First-principles data

In4PAs2Sb (Amm2) (ε = +1.6% along [010], all other strain components zero) was studied in DFT (PBE), where its strain energy equals 2.021 meV per atom and its uniaxial tensile stress (negative in compression) equals 1.311 GPa. Within PET-MAD-S 1.6 (machine-learned potential), GaIn3N4 (gallium indium nitride) (Pm) (biaxially strained by -1% in the (001) plane) is found to have a strain energy of 2.285 meV per atom and a mean in-plane stress (negative in compression) of -2.549 GPa. MoWS3Se (P3m1) (biaxially strained by -0.75% in the (0001) plane) was studied in GFN1-xTB (tight binding) (remark: doubtful: it relaxed to a cell whose proportions differ from the given one's by over 8%), where its strain energy equals 1.292 meV per atom and its mean in-plane stress (negative in compression) equals -1.552 GPa. Within PET-OMAD-S (machine-learned potential), TiCo2Al2 (I4mm) (-2% uniaxial strain along [100]) is found to have a strain energy of 3.268 meV per atom and a uniaxial tensile stress (negative in compression) of -4.405 GPa. tungsten mononitride (WN) (P6_3/mmc) (biaxially strained by -3% in the (0001) plane) was studied in PET-OMat-S (machine-learned potential), where its strain energy equals 48.07 meV per atom and its mean in-plane stress (negative in compression) equals -26.74 GPa. Within DFT (PBE), Ge2Sb2Te5 (Cm) (-1% biaxial strain in the (001) plane) (remark: doubtful) is found to have a strain energy of 1.776 meV per atom. Within Stillinger-Weber (force field), Cd2SSe (P-4m2) (biaxially strained by -1.2% in the (001) plane) is found to have a strain energy of 2.554 meV per atom and a mean in-plane stress (negative in compression) of -1.317 GPa. Ge9Si (R3m) ((0001)-plane biaxial strain: -1.5%, cell clamped out of plane) was studied in DFT (PBEsol), where its strain energy equals 6.363 meV per atom and its mean in-plane stress (negative in compression) equals -2.962 GPa. Within DFT (PBEsol), Zn3CdS2Se2 (R3m) (biaxially strained by +1.2% in the (11-20) plane) is found to have a strain energy of 2.341 meV per atom and a mean in-plane stress (negative in compression) of 1.408 GPa. face-centered cubic titanium (ε = +1.6% along [110], all other strain components zero) was studied in spline MEAM (force field), where its strain energy equals 2.216 meV per atom and its uniaxial tensile stress (negative in compression) equals 2.428 GPa. FeCo4 (C2/m) (+3% uniaxial strain along [100], other dimensions held) was studied in DFT (PBEsol) (remark: doubtful), where its strain energy equals 11.37 meV per atom. Within GFN1-xTB (tight binding), CoPtNi2Si4 (cobalt platinum nickel silicide) (P2_1/m) (biaxially strained by -1.6% in the (001) plane) (remark: doubtful: it relaxed to a cell whose proportions differ from the given one's by over 8%) is found to have a strain energy of 3.851 meV per atom and a mean in-plane stress (negative in compression) of -2.624 GPa. B2 cesium chloride (biaxially strained by +1% in the (111) plane) was studied in DFT (PBEsol), where its strain energy equals 0.664 meV per atom and its mean in-plane stress (negative in compression) equals 0.316 GPa. Nb5C2N3 (Immm) ((001)-plane biaxial strain: +2.4%, cell clamped out of plane) was studied in PET-OMAD-S (machine-learned potential), where its strain energy equals 24.52 meV per atom and its mean in-plane stress (negative in compression) equals 14.28 GPa. Within MACE-MPA-0 (machine-learned potential), KTO (KTaO3) (Pm-3m) (biaxially strained by +1.6% in the (111) plane) is found to have a strain energy of 6.683 meV per atom and a mean in-plane stress (negative in compression) of 5.058 GPa. Mg2GeO4 (Fd-3m) (+1% biaxial strain in the (110) plane) was studied in rigid-ion Morse (force field), where its strain energy equals 2.057 meV per atom and its mean in-plane stress (negative in compression) equals 3.113 GPa. Within HSE06 hybrid DFT, Sc2GeSiO7 (Cm) (biaxially strained by -0.8% in the (001) plane) (remark: doubtful: it includes the strain energy of another functional's geometry) is found to have a strain energy of 2.103 meV per atom. Ti2MgO4 spinel (Fd-3m) ((001)-plane biaxial strain: +2%, cell clamped out of plane) was studied in MACE-MPA-0 (machine-learned potential), where its strain energy equals 10.49 meV per atom and its mean in-plane stress (negative in compression) equals 7.258 GPa. Within r²SCAN+rVV10, 2H-copper indium oxide (P6_3/mmc) (biaxially strained by -1.2% in the (0001) plane) is found to have a strain energy of 2.549 meV per atom and a mean in-plane stress (negative in compression) of -2.555 GPa. Within MACE-MPA-0 (machine-learned potential), TiCoNi2Al2 (Amm2) (+1.6% uniaxial strain along [010], other dimensions held) is found to have a strain energy of 2.731 meV per atom and a uniaxial tensile stress (negative in compression) of 4.288 GPa. Within PET-OMat-S (machine-learned potential), EuAl2Si2 (europium aluminum silicide) (P-3m1) (uniaxial strain ε = +1.5% along [0001]) is found to have a strain energy of 1.190 meV per atom and a uniaxial tensile stress (negative in compression) of 1.269 GPa. antimony(III) telluride (Sb2Te3) (R-3m) (uniaxial strain ε = -0.75% along [11-20]) was studied in PBE+D3(BJ), where its strain energy equals 0.288 meV per atom and its uniaxial tensile stress (negative in compression) equals -0.381 GPa. Within PET-OMat-S (machine-learned potential), the Au-Ag-Cu-In compound AuAg2CuIn12 (Pmm2) (biaxially strained by -1.6% in the (100) plane) is found to have a strain energy of 1.201 meV per atom and a mean in-plane stress (negative in compression) of -0.491 GPa. Within CHGNet 0.3.0 (machine-learned potential), monoclinic nickel tungstate (uniaxial strain ε = -2.4% along [100]) is found to have a strain energy of 1.895 meV per atom and a uniaxial tensile stress (negative in compression) of -2.105 GPa.